First-principles data

Compound & Symmetry & System & Functional & Remark & Result \\
\hline
one Ga adatom on free-standing monolayer 1H-MoS2 with a 21.8° pentagon-heptagon tilt boundary containing S-S bonds & - & at the relaxed adatom position & r2SCAN+rVV10 & - & Bader charge of Ga 0.67 e; shortest Ga–S distance d_min 2.65 Å \\
isolated Ru adatom on 2 ML of pseudomorphic Ru on Rh(111) & - & - & PBEsol & the added element's arrangement is assumed & distance to the closest Ru atom at the transition state for the easiest surface hop 2.31 Å; height h at the TS of the most favorable hop, above the top atom of the clean surface 1.80 Å; Bader charge at the saddle point of the lowest-barrier hop -0.05 e; absolute value of the Hirshfeld-projected spin moment on the adatom, easiest-hop TS 0.00 μ_B \\
rutile stannic oxide & P4_2/mnm & Cl interstitial defect, chemical potentials referenced to the elemental phases & r2SCAN with HSE06 band edges & a lower state may be missing; not checked against measurements & E_form (E_F at midgap) 4.78 eV; ground-state defect charge for E_F − E_V = E_g/2 1 e \\
Y,Ti-codoped polar orthorhombic (Pca2_1) ZrO2 with Y on 6.25% and Ti on 3.12% of the cation sites and compensating vacancies on 1.56% of the O sites & - & zero stress, single Zr29Y2TiO63 SQS, lowest-energy unconstrained switching path found, 32 f.u. reversed & HSE06 on r2SCAN+rVV10 geometries & not checked against measurements & polarisation switching barrier 14.6 meV per formula unit \\
cubic gold (Au) & Fm-3m & three-layer twin on (111), both boundaries taken together & PBEsol on r2SCAN geometries & not checked against measurements & fault energy per unit area 30.0 mJ/m² \\
α-Al2O3 & R-3c & interstitial Rh, net spin 1 μB at charge 0 and 0 μB at charge -1 & HSE06 & such energies were too low in their lab check & vertical optical emission energy, conduction band to defect, charge 0 before capture 0.41 eV; vertical optical ionization energy, electron to the conduction band, initial charge state -1 4.24 eV; E_em^vert (h⁺ capture, initial q = -1) 3.88 eV; vertical optical transition energy for hole ionization at q = 0 7.70 eV \\
FeSi-type ruthenium monosilicide & - & F interstitial defect & DD-RSH-CAM & - & d_NN(F–Si) at q = +1 1.68 Å; d_NN(F–Si) at q = 0 1.68 Å \\
Ru(0001), with a full layer of H in fcc hollows & - & N atom (bonded to 2 C and Zr; one of 3 alike) of intact adsorbed Zr(NMe2)4, coverage 0.99 per nm² & RPBE ΔSCF on r2SCAN+rVV10 geometries & not checked against measurements; partly dissociated, with a bond stretched by over 18%; a bond of the surface opens; the hole is probably overscreened in this small cell; a charge-transfer final state, so the main line may lie higher & N 1s core-level shift with respect to N bound to 2 C and Zr in gaseous TDMAZ after adding the adsorbate-free surface's work function -0.36 eV \\
hexagonal LuPdIn & P-62m & - & r2SCAN & not checked against measurements; the phonons aren't converged & resistivity–mean free path product for transport along a, constant-λ approximation 22.7 ×10⁻¹⁶ Ω m²; ρλ along the c axis at constant λ 9.12 ×10⁻¹⁶ Ω m²; direction-averaged ρ₀λ product (constant mean free path approximation) 15.2 ×10⁻¹⁶ Ω m² \\
clean Si0.5Ge0.5(100)-p(2×2) with buckled dimers & - & C atom (bonded to O and 2 C, and to Ge of the surface) of intact adsorbed hexafluoroacetylacetone (enol), adsorbed at a surface density of 0.82 × 10¹⁴ per cm² & HSE06 ΔSCF on r2SCAN+rVV10 geometries & its lab check passed, but had no case like this; one random arrangement of the alloy & binding energy E_b of the carbon 1s level with respect to the vacuum level of the surface without adsorbates (calibrated to one measured line) 291.34 eV \\
4H-SiC & P63mc & F on C's site next to interstitial O, 4H polytype, charge 0, spin 1/2, on the quasi-cubic site of C, about Cs symmetry, nucleus: Si with 1 F at 1.77 Å and 3 C at 1.84 to 1.85 Å, with the most spin, mean of 2 alike & HSE06 & probably depends on the cell's size & ∫(ρ↑ − ρ↓) dV over the atom's Voronoi cell 0.142 electrons; atomic s spin population ρ_s (PAW sphere) 0.006 electrons; p-projected spin magnetization within the atom's PAW sphere 0.059 electrons; d contribution to the site's PAW-sphere spin magnetisation 0.004 electrons \\
amorphous InGaZnO4 of low density (5.53 g/cm³) & - & O atom (bonded to 1 In, 1 Ga and 1 Zn; to 2 In, 1 Ga and 1 Zn without the defect; 1.54 Å from the defect) at an O vacancy holding one H (charge +1; as H on metal; the missing O was bonded to 1 In and 2 Zn; nearest metals Zn at 1.5 Å, Zn at 1.6 Å, In at 2.5 Å, Ga at 2.9 Å and Zn at 3.4 Å) & HSE06 on r2SCAN geometries & such values missed their lab check; a learned potential made the glass & ¹⁷O quadrupole coupling C_Q (eQV_zz/h) 5.70 MHz \\
a-InGaZnO (In:Ga:Zn = 1:1:2) & - & In atom (bonded to 6 O; 3.39 Å from the defect) at interstitial H (charge -1; as H on metal; nearest metals Ga at 1.7 Å, In at 1.9 Å, Zn at 2.7 Å, In at 3.1 Å and Zn at 3.2 Å) & r2SCAN & such values missed their lab check, which had only other elements; a learned potential made the glass; usually not the lowest form at this charge; the sign means little, as η is near 1 & ¹¹⁵In NMR quadrupolar coupling parameter C_Q -253 MHz; electric field gradient asymmetry parameter 0.98 \\
a-InGaZnO (In:Ga:Zn = 1:2:1) & - & Ga atom (bonded to 4 O; 3.73 Å from the defect) at an O vacancy (charge 0; the missing O was bonded to 1 In, 2 Ga and 1 Zn; nearest metals In at 1.4 Å, Ga at 1.8 Å, Zn at 2.5 Å, Ga at 2.5 Å and Ga at 3.5 Å) & LAK on r2SCAN geometries & such values missed their lab check; a learned potential made the glass; the sign means little, as η is near 1 & C_Q(⁷¹Ga) -22.7 MHz \\
NH2⁺ + NiBr + 2e⁻ fragmentation channel of gas-phase NiBr(NH2) under electron impact & - & - & B2GP-PLYP-D3(BJ)//ωB97X-D3(BJ) & not checked against measurements & 0 K thermochemical limit for the reaction 13.58 eV \\
vapor-phase ligand metathesis of BCl3 with AlH3 giving BHCl2 and AlH2Cl & - & - & ωB97X-D3(BJ) & - & TS entropy at 298 K and 1 bar relative to separated reactants (singlet pathway, step 2 of 2) -135.5 J/(mol K); zero-point vibrational energy (ZPVE) of the transition state relative to the separated reactants for singlet step 2 of 2 13.8 kJ mol⁻¹ \\
hydroxylated monoclinic ZrO2(-111), with 4.5 bridging OH per nm² & - & etch step HCl(g) → Cl (on 1 Zr) + H (on 1 O) (HCl splitting its H-Cl bond, starting over Zr and O), 1.33 nm² supercell & r2SCAN+rVV10 & not checked against measurements & energy of reaction (infinitely separated reactants to product) -1.58 eV \\
initially bare W(110), then modified (added H: 14.2 per nm²) & - & recoil ejection of W from the surface, kick along the outward normal to the W atom, which has 10 W-W and 3 W-H bonds to the surface and lies 1.10 Å below the highest atom, 0.85 nm² cell at 0 K, one trajectory after a recoil of 11.39 eV & r2SCAN molecular dynamics & - & local magnetic moment in the atomic spheres of the W at 170.9 fs 4.41 μ_B; local magnetic moment in the atomic spheres of the W at 227.29 fs 4.51 μ_B; local magnetic moment in the atomic spheres of the W at 296.69 fs 4.55 μ_B \\
RuAl & Pm-3m & Fe on Al's site at the antiphase boundary on (110), with a shift of 1/2[1-11], after sliding sideways from the ideal structure & RPBE on r2SCAN geometries & not checked against measurements & ΔE_seg (site adjacent to the fault plane, nearest position, negative = segregation favored) 0.010 eV \\
gas-phase dissociative electron attachment e⁻ + ZrCl4(NCMe) → ZrCl3(NCMe)⁻ + Cl & - & NCMe: acetonitrile & ωB97M-V//ωB97X-D3(BJ) & not checked against measurements & 0 K thermochemical limit for the reaction 2.92 eV \\
polar orthorhombic (Pca21) ZrO2 with Al on 6.25% of the cation sites, Ce on 3.12% of the cation sites and compensating vacancies on 1.56% of the O sites & - & stress-free, one quasi-random Zr29Al2CeO63 cell, uniform polarization reversal through the tetragonal structure & r2SCAN & not checked against measurements & polarisation switching barrier 18.7 meV per formula unit; relative energy of the reversed state (initial state = 0, dopants not redistributed) 15.0 meV per formula unit; half of the polarisation reversal 2P_s along the c-axis 41.2 μC/cm2 \\
gas-phase dissociative electron attachment e⁻ + SiCpF → SiCp⁻ (rearranged) + F & - & - & B2GP-PLYP-D3(BJ)//ωB97X-D3(BJ) & not checked against measurements; a ground state's spin is unsure & 0 K thermochemical limit for the reaction 5.70 eV \\
tetragonal MgRuSn4 & I4/mcm & r2SCAN-relaxed structure & HSE06 & - & resistivity–mean free path product for transport along a, constant-λ approximation 79.6 ×10⁻¹⁶ Ω m²; ρλ along the c axis at constant λ 24.4 ×10⁻¹⁶ Ω m²; ρλ (constant λ, from direction-averaged σ) 45.3 ×10⁻¹⁶ Ω m² \\
CH2CNCH2 adsorbate on the aluminum-terminated (001) face of θ-CuAl2 & - & - & optB88-vdW//rev-vdW-DF2 & the same calculation in rev-vdW-DF2 missed its lab check; the surface itself rearranges & E_form (ref. CH4(g), NH3(g), H2(g)) 2.52 eV \\
a-InGaZnO (In:Ga:Zn = 1:3:2) & - & O atom (bonded to 2 Ga and 1 Zn at 1.86 to 2.04 Å), non-defective cell, melt-quench realization 1 & LAK on r2SCAN geometries & such values missed their lab check; a learned potential made the glass & ¹⁷O quadrupole coupling C_Q (eQV_zz/h) -3.35 MHz \\
trigonal tungsten semicarbide (W2C) & P-31m & solute Ag atoms, rich conditions defined by equilibrium with the elemental solids or by vacancy formation energies falling to zero, other intermetallic or compound phases disregarded & optB86b-vdW on r2SCAN geometries & the same calculation in r2SCAN missed its lab check & equilibrium activation energy Q for diffusion via W vacancies in the W-rich limit, measured from its lowest-energy site 4.47 eV; activation energy for W-vacancy-mediated diffusion at equilibrium under C-rich conditions, referenced to the most stable site 4.39 eV \\
an interstitial O2 molecule in amorphous Ga2O3 & - & at a site beside a void where it rests at charge 0 as a triplet O2 molecule, with O bonded to no metal, and O bonded to no metal, Fermi level at the conduction band minimum, against O2 gas & r2SCAN & a learned potential made the glass; not checked against measurements, and a related check on crystals missed; without dispersion; one site in one model & E_f (q = 0) 0.98 eV; E_f (q = -1) 0.12 eV; E_f (q = -2) -0.64 eV \\
beta-silicon nitride & - & substitutional Rh impurity at the Si site, charge +1, atom: Rh with 4 N at 1.82 to 1.94 Å, part of the defect & r2SCAN & - & net Bader charge on Rh in the ground state 1.25 e \\
Ti + Xe system (two neutral atoms in free space) & - & most stable electronic state found & scalar-relativistic r2SCAN & - & highest occupied one-electron energy level at an internuclear separation of 0.25 Å -4.70 eV; highest occupied one-electron energy level at an internuclear separation of 0.3 Å -5.63 eV; highest occupied one-electron energy level at an internuclear separation of 0.35 Å -5.30 eV; highest occupied one-electron energy level at an internuclear separation of 0.4 Å -5.27 eV; highest occupied one-electron energy level at an internuclear separation of 0.45 Å -3.79 eV; highest occupied one-electron energy level at an internuclear separation of 0.5 Å -4.09 eV \\
the gas-phase dissociative ionization e⁻ + RuH2(PF3)3 → RuH2(PF3)2 + PF3⁺ + 2 e⁻ & - & - & r2SCAN-D4//ωB97X-D3(BJ) & not checked against measurements & 0 K thermochemical limit for the reaction 12.96 eV \\
rutile TiO2 with 2 La for Ti and 1 O vacancy in 12 formula units & - & lowest arrangement found, stress-free, space group P1, the ideal rutile cell's axes a ≤ b & PBEsol on r2SCAN+rVV10 geometries & not checked against measurements; the rutile cell is probably only metastable; the rutile cell is partly reconstructed; the rutile cell can't hold a distortion that may lower it & average BEC of O along a -2.65 e; site-averaged b-axis Born effective charge of oxygen -2.85 e; average Born effective charge of O along the c axis -2.98 e \\
a (110) superlattice of rock-salt SrO and BaO & - & 3 and 1 cation planes in turn, stress-free, space group Pmmm & r2SCAN+rVV10 & not checked against measurements & mean distance between strontium and its coordinating neighbours 2.603 Å; length of the shortest bond to any strontium atom 2.542 Å; effective coordination number of Sr 6; maximum displacement of strontium atoms from their ideal sites 0.05 Å; mean distance between barium and its coordinating neighbours 2.674 Å; length of the shortest bond to any barium atom 2.624 Å \\